Calculated properties

Q: What does PBEsol give for tetragonal germanium(IV) selenide (GeSe2) in I-42d (+1.6% biaxial strain in the (001) plane)?
A: The mean electron mass is 0.57 m_e.

Task: estimate the HLE16 result for trigonal Ba3As2S8 in P-3m1.
Answer: mean electron mass 0.55 m_e

Task: estimate the PBEsol result for orthorhombic magnesium vanadium oxide (MgVO3) in Cmcm (+2.4% biaxial strain in the (100) plane).
Answer: mean electron mass 2.17 m_e

Task: estimate the r2SCAN result for 15R-carborundum (+1.6% uniaxial strain along [1-100]).
Answer: mean electron mass 0.35 m_e
Experimentally, unstrained SiC (15R, R3m) has an electron mass of 1 m_e.

Q: What does vdW-DF2 give for trigonal AlSiO3 in P-31m?
A: The mean electron mass is 0.47 m_e.

Q: What does LDA give for Li3VO4 in P2/c?
A: The mean electron mass is 3.23 m_e.

Q: What does PBEsol+D3(BJ) give for orthorhombic CClN in Pmmn (at 1.5 GPa)?
A: The mean electron mass is 0.79 m_e.

Q: What does r2SCAN give for triclinic calcium magnesium molybdenum nitride (CaMgMo2N6) in P1 (+2% biaxial strain in the (010) plane, other dimensions held)?
A: The mean electron mass is 0.90 m_e.

Task: estimate the PBEsol result for trigonal sodium lithium hafnium fluoride (NaLiHfF6) in P312 (remark: doubtful).
Answer: mean electron mass 0.61 m_e

Q: What does GFN1-xTB (tight binding) give for hexagonal diamond elemental silicon in P63/mmc (+0.75% shear strain between [0001] and [1-100]) (remark: doubtful)?
A: The mean electron mass is 0.34 m_e.
When unstrained Si (phase not stated) is measured, the electron mass is 0.19 m_e (lowest value of the anisotropic mass).

Q: What does rVV10 give for C4H12F4O2Te2Pb2 in P-1 (at 4.5 GPa)?
A: The mean electron mass is 0.78 m_e.

Q: What does PBEsol give for tetragonal barium silver oxide (BaAg2O2) in I41/amd?
A: The mean electron mass is 0.97 m_e.

Task: estimate the mTASK result for cubic yttrium carbide (Y4C3) in I-43d (at 1.5 GPa).
Answer: mean electron mass 0.24 m_e

Task: estimate the EV93 result for tetragonal Ga2S2Te in I41md (-1% biaxial strain in the (110) plane) (remark: doubtful).
Answer: mean electron mass 0.50 m_e

Q: What does MS1 give for cubic sodium molybdenum indium fluoride (NaMoIn2F6) in Fm-3m?
A: The mean electron mass is 0.46 m_e.

Q: What does r2SCAN+rVV10 give for monoclinic Sn2SeTe in Cm (-0.5% uniaxial strain along [100])?
A: The mean electron mass is 0.17 m_e.

Q: What does HSE06+D3 give for rhombohedral tungsten(IV) sulfide (+1.5% shear strain between [1-100] and [11-20]) (remark: doubtful)?
A: The mean electron mass is 0.53 m_e.

Q: What does r2SCAN+D3(BJ) give for triclinic C8H6I4 in P-1 (remark: doubtful)?
A: The mean electron mass is 5.31 m_e.

Q: What does TASK give for CdSiP2 in I-42d (+1.5% biaxial strain in the (001) plane)?
A: The mean electron mass is 0.36 m_e.

Task: estimate the PBEsol result for monoclinic C4H7BrINTe2 in Cc.
Answer: mean electron mass 1.91 m_e

Q: What does mTASK give for monoclinic Mg2TeO5 in C2/c?
A: The mean electron mass is 0.63 m_e.

Task: estimate the r2SCAN result for orthorhombic silver tin titanium telluride (Ag2SnTiTe4) in Fmm2 (remark: doubtful).
Answer: mean electron mass 0.78 m_e

Q: What does WC give for InB6As7 in R3?
A: The mean electron mass is 0.33 m_e.

Q: What does SCAN give for rhombohedral Be2KBO3H2 in R32 (on the lattice of KBe2BO3F2)?
A: The mean electron mass is 0.73 m_e.

Q: What does r2SCAN give for monoclinic yttrium scandium indium nitride (YSc6InN8) in C2/m (+3% biaxial strain in the (001) plane)?
A: The mean electron mass is 0.32 m_e.

Q: What does HLE16 give for monoclinic Al2Mg3SiO8 in Cm?
A: The mean electron mass is 0.46 m_e.

Q: What does HSE06 give for Al2SSe2 in Cc (+1% uniaxial strain along [001], other dimensions held)?
A: The mean electron mass is 0.26 m_e.

Task: estimate the rVV10 result for C9H5N in P-1 (at 1 GPa) (remark: doubtful).
Answer: mean electron mass 2.36 m_e

Q: What does r2SCAN give for rhombohedral NbScCaBaO6 in R3 (on the lattice of BaSrScNbO6)?
A: The mean electron mass is 1.20 m_e.

Task: estimate the PBEsol result for monoclinic diindium trisulfide (In2S3) in Cc.
Answer: mean electron mass 0.19 m_e

Q: What does mBEEF give for ZrPd2O6 in P-31m?
A: The mean electron mass is 0.87 m_e.

Q: What does rev-vdW-DF2 give for HfW2Se8 in P-3m1?
A: The mean electron mass is 0.57 m_e.